Calculated properties

| Formula | Case | Functional | Remark | Energy of the segregated solute minus that at its most stable site in bulk Cu [eV] |
|---|---|---|---|---|
| grain boundary diffusion of Mg along the Σ3(112)[1-10] symmetric tilt boundary of fcc Cu | - | RPBE | the same calculation in r2SCAN missed its lab check | -0.28 |
| diffusion of F along the Cu(111)–β-Si3N4(0001) coincidence boundary | matched at 9:1 surface cells, rotated by 0°, Si3N4 strained by -0.3% and -0.3% | GGA-PBEsol | the same calculation in r2SCAN missed its lab check; an idealized interface | -2.21 |
| C diffusion along the coincidence interface of Cu(111) with Ti(0001) | matched at 4:3 surface cells, rotated by 30°, Ti strained by -0.6% and -0.6% | r²SCAN | this method missed its lab check; an idealized interface; the defect probably lies lower away from the interface | -2.27 |
| Sn diffusion along the coincidence interface of Cu(111) with Al-terminated α-Al2O3(0001) | matched at 13:4 surface cells, rotated by 13.9°, Al2O3 strained by -4.2% and -4.2% | RPBE | the same calculation in r2SCAN missed its lab check; an idealized interface; metastable, as the host can rebuild around the defect; the cell's two interfaces act on each other across the thin layer | -0.96 |